{"compound": "arsenic dopant replacing silicon at site 1 of atomic plane 4 (coordinated by 4 Si) at the interface between silicon and amorphous Ti0.33Si0.67, sample 3", "method": "DFT (r2SCAN)", "added volume ΔV from the dopant [Å³]": 1.16, "energy remaining after the dopant is removed [eV]": 0.00059, "absolute residual ΔV after dopant removal [Å³]": 0.15}
{"compound": "Rh Σ5(310) GB with B inserted into cavity 1", "method": "r²SCAN (our DFT code, on a learned potential's structure, coarse mesh)", "per-defect segregation energy [eV]": -1.09, "grain boundary energy per unit area [J/m2]": 0.71}
{"compound": "substitutional P on Ge site 6 (7 Ti, 1 Ge and 1 Si neighbors) in the amorphous Ti0.50(Si,Ge)0.50 contact film on Si0.5Ge0.5 (sample 4)", "method": "HSE06 + spin-orbit coupling", "E_seg (bulk → site) [eV]": -1.40, "change in electron barrier height (ΔΦ_B,n) [eV]": 0.07}
{"compound": "In for Ge in plane 3 (site 3, with 2 Ge and 2 Si as neighbours) at a contact of amorphous Ti0.50(Si,Ge)0.50 on Si0.5Ge0.5, sample 10", "method": "r²SCAN (VASP, relaxed, k points: 4, spin orbit: False)", "E_seg (bulk → site) [eV]": -0.47, "change in electron barrier height (ΔΦ_B,n) [eV]": 0.273, "added volume ΔV from the dopant [Å³]": -1.77}
{"compound": "O2 on the oxygen-precovered (0001) surface of osmium (1/4 monolayer O)", "method": "the mean of r²SCAN and BEEF-vdW", "E_a for O2 dissociation [eV]": 0.00, "adsorption energy of dissociatively adsorbed O2 [eV]": -4.02}
{"compound": "2-fold supercell of the Σ5(310) GB in Mo containing S at interstitial position 1", "method": "DFT (r2SCAN)", "per-defect segregation energy [eV]": -2.85, "excess volume V_ex [Å]": 0.561, "specific resistance AR [fΩ m²]": 0.896}
{"compound": "oxygen diffusion via Si⁰–Si²⁺–O in Si(001)/SiO2 interface model B (entry 32, d(Si–Si) = 2.38 Å, ∠Si–O–Si = 143°) for charge q = +1", "method": "hybrid DFT (HSE06)", "migration barrier [eV]": 5.56}
{"compound": "O/Pd(111) (ε = +0.6%)", "method": "RPA (VASP, free layers: 2, k points: 12, layers: 4)", "oxygen adsorption energy (θ = 1/4 ML) [eV]": -1.35, "E_ads(O) from 1/4 to 1/2 ML [eV]": -0.65}
{"compound": "oxygen on a monolayer of Al on Ir(111) at +4% strain", "method": "PET-MAD (a learned potential)", "oxygen adsorption energy (θ = 1/4 ML) [eV]": -5.19, "E_ads(O) from 1/4 to 1/2 ML [eV]": -5.81, "E_ads(O) from 1/2 to 1 ML [eV]": -6.62, "frequency of the oxygen vibration normal to the surface at 1/4 ML coverage [cm^-1]": 464}
{"compound": "Ga for Si in plane 3 (site 1, with 3 Ge and 1 Si as neighbours) at a contact of amorphous Ti0.50(Si,Ge)0.50 on Si0.5Ge0.5, wide sample 7", "method": "DFT (r2SCAN)", "added volume ΔV from the dopant [Å³]": 0.219, "energy remaining after the dopant is removed [eV]": 0.0014, "absolute residual ΔV after dopant removal [Å³]": 0.29}
{"compound": "Σ13(320) Mo GB (variant 2) with C_i in cavity 1 plus C_i in cavity 2", "method": "DFT (r2SCAN)", "per-defect segregation energy [eV]": -2.39, "grain boundary energy per unit area [J/m2]": 0.0600, "excess volume V_ex [Å]": 0.443}
{"compound": "a (10-11) grain boundary in Ru with C in hole 1", "method": "DFT (r2SCAN)", "per-defect segregation energy [eV]": -0.665, "grain boundary energy per unit area [J/m2]": -0.237, "excess volume V_ex [Å]": 0.464, "specific resistance AR [fΩ m²]": 0.668}